Calculated properties

Crystal & Case & Functional & Remark & Result \\
\hline
β-Si3N4(0001) (6.0 NH2/nm², 6.0 NH/nm²) & C atom (in C6H20N4Ta; bonded to 3 H and N; one of 6 alike) of the adsorbed product of the step N-Ta(NMe2)4* + NH3 → N-Ta(NH2)(NMe2)3* + HNMe2 (earlier: Ta(NMe2)5 binds at N-H and loses NMe2 as HNMe2), coverage 0.67 per nm² & PBEsol ΔSCF on r2SCAN+rVV10 geometries & not checked against measurements; the product may have lower forms & core-level C 1s binding-energy shift (relative to C bonded to 3 H and N in gaseous Ta(NMe2)5) -0.86 eV \\
single gas-phase pair of neutral K and In atoms & lowest electronic state found, relative to the separate atoms & scalar-relativistic PBE0 & not checked against measurements & interaction energy (0.25 Å apart) 9681.6 eV; interaction energy (0.3 Å apart) 6451.7 eV; interaction energy (0.35 Å apart) 4353.3 eV; interaction energy (0.4 Å apart) 3056.0 eV; interaction energy (0.45 Å apart) 2217.9 eV; interaction energy (0.5 Å apart) 1654.1 eV \\
Ti(CH3CH(CH3)O)2 adsorbed on N/Ti-terminated TiN(100) & - & r2SCAN+rVV10//rev-vdW-DF2 & the same calculation in rev-vdW-DF2 missed its lab check & formation energy (against Ti(s), CH4(g), H2O(g) and H2(g)) 0.91 eV \\
a-Al3O3N & reaction Al-N + H2O → Al-OH + H-N of one molecule with one Al-N bond, at one 1.87 Å bond picked for a low transition state, with the attacked Al bonded to 3 O and 1 N, and the leaving N to 4 Al at angles of 87°, 116° and 129° to the bond & r2SCAN on r2SCAN+rVV10 geometries & the same calculation in r2SCAN+rVV10 missed its lab check on reaction energies; a learned potential made the glass; other bonds change too; the search is unsure in glasses with a metal; the attacked bond doesn't fully break & reaction energy (from the free gas and the empty glass, negative if favourable) 0.44 eV \\